Q: What does r2SCAN meta-GGA give for tetragonal CdK2O4Ti (I-4) ([001], [110] shear strain component = +1.12%)?
A: The calculated band gap is 3.53 eV.

Q: What does r2SCAN meta-GGA give for trigonal Au2Pt7 (P-31m) (constrained to the Ru2Pt7 lattice)?
A: The K_0 is 326 GPa.

Task: estimate the r2SCAN meta-GGA result for cubic CsPo (F-43m).
Answer: E_form -0.23 eV atom⁻¹

Task: estimate the r2SCAN meta-GGA result for orthorhombic F5GaNi (Immm) (constrained to the ZnGaF5 lattice).
Answer: largest atomic spin magnetic moment 1.803 μB